Computed values

Q: What does DFT-LDA give for the P_Se defect (site 2 of 2) in a sheet of Mo2SSe2Te (1 in every 12 substituted) (remark: doubtful: it includes the strain energy of another functional's geometry)?
A: The substitution energy is 1.44 eV.

Task: estimate the MS0 result for the Ge_Si defect in PdCo2Si2 (space group P4/mbm) (1 in every 12 substituted) (remark: doubtful: it includes the strain energy of another functional's geometry).
Answer: substitution energy 0.50 eV